Computed values

With ωB97X-D3(BJ), we obtain for the gas-phase protolysis W((CH3)3CN)2(N(CH3)2)2 + HI → W((CH3)3CN)2(N(CH3)2)I + HN(CH3)2 a R_W–N (reacting bond in reactant 1) of 1.97 Å, a W-N Mayer BO (reacting bond, reactant 1) of 1.06, a first reactant's Hirshfeld charge on tungsten of 0.65 e, a separation between the H and I atoms of the second reactant's reacting bond of 1.61 Å and a Mayer bond order of the reacting H-I bond in the second reactant of 0.99. With ωB97X-D3(BJ), we obtain for the protolytic cleavage of a ligand from WCl6 by (CH3)3CNH2 yielding W((CH3)3CNH)Cl5 and HCl in the gas phase a length of the new tungsten–nitrogen bond in the first reaction product of 1.92 Å, a first-product Mayer bond order for the newly created W–N bond of 1.40, a net atomic charge of W in the first product by Hirshfeld partitioning of 0.59 e, a d(H–Cl) of the new bond in the second product of 1.28 Å and a H-Cl Mayer BO (bond formed, product 2) of 0.99.